Computed values

## amorphous SiO2 with 4.1 F per nm², etch step (*O)2SiF2 + ClF3(g) → (*O)SiF3 + *OClF2 (ClF3 breaking the Si-O back bond), at the Si that starts bonded to F at 1.56, F at 1.58, O at 1.60 and O at 1.61 Å, whose 1.61 Å bond breaks, 1.45 nm² cell
r²SCAN+rVV10 results
remark: this method missed its lab check on barriers; a lower path may exist; one patch of a glass that a learned potential made; one site of one small amorphous model; the surface is metastable, as it has a lower form
E(TS) − E(adsorbed reactants): 0.92 eV
transition state energy E_TS referenced to the free reactants: 0.37 eV
back-reaction barrier: 0.61 eV
overall barrier height (largest energy of any state relative to any preceding state): 0.92 eV

## (110)-oriented germanium in which every top surface atom carries one H atom, etch step (*Ge)(*GeH)GeF2 + HCl(g) → (*GeH)GeClF2 + *GeH (HCl breaking the Ge-Ge back bond; once the site has reacted with 1 HF), supercell cross-section 1.36 nm²
r²SCAN+rVV10 results
remark: this method missed its lab check on barriers
E(TS) − E(adsorbed reactants): 1.81 eV
transition state energy E_TS referenced to the free reactants: 1.52 eV
back-reaction barrier: 2.18 eV

## Si(100)-(2×1), with one NH2 and one H on each dimer, and every NH2 on the same side of the row, etch step (*Si)2(*SiH)Si(NH2) + HF(g) + H2O(g) → (*Si)(*SiH)SiF(NH2) + *SiH + H2O(g) (HF breaking the Si-Si back bond, with H2O as the proton's relay), 1.18 nm² cell
rev-vdW-DF2//r²SCAN+rVV10 results
remark: r2SCAN+rVV10 missed its lab check on barriers
E(TS) − E(adsorbed reactants): 1.97 eV

## β-Si3N4(0001) with respective OH and NH surface densities of 6.0 and 6.0 nm⁻², reaction O-H* + InMe3 → O-InMe2* + CH4 (first ligand exchange), slab area 1.50 nm² per cell
RPBE//r²SCAN+rVV10 results
remark: r2SCAN+rVV10 missed its lab check on barriers
E(TS) − E(adsorbed reactants): 0.57 eV
transition state energy E_TS referenced to the non-interacting reactants: 0.72 eV
activation barrier for the reverse reaction, starting from the adsorbed products: 1.65 eV
maximum rise in energy from any state to a later one on the full reaction and desorption profile: 0.72 eV

## Si0.5Ge0.5(100)-(2×1), with one H on each dimer atom, etch step (*GeH)(*Si)2Si(OH) + H2O(g) + H2O(g) → (*GeH)(*Si)Si(OH)2 + *SiH + H2O(g) (H2O breaking the Si-Si back bond, with a second H2O as the proton's relay), at the Si that starts bonded to O at 1.66, Si at 2.35, Si at 2.36 and Ge at 2.47 Å, whose 2.36 Å bond breaks, 1.22 nm² cell
rev-vdW-DF2//r²SCAN+rVV10 results
remark: r2SCAN+rVV10 missed its lab check on barriers; one random arrangement of the alloy
E(TS) − E(adsorbed reactants): 1.50 eV
transition state energy E_TS referenced to the free reactants: 0.60 eV
E_a,rev (from adsorbed products): 1.36 eV

## (10-10)-oriented GaN with a clean surface, etch step *GaCl + Cl2(g) → *GaCl-Cl + Cl (on 1 N), where Cl is shared with Ga (Cl2 splitting its Cl-Cl bond; once the site has reacted with 1 Cl2), 0.99 nm^2 surface supercell
RPBE//r²SCAN+rVV10 results
remark: not checked against measurements; a barrierless path may exist; a higher saddle may lie on the way; a lower path may exist; the saddle covers only a later part of the step
activation energy from the initial state: 0.56 eV
apparent activation barrier relative to the separated reactants: -1.33 eV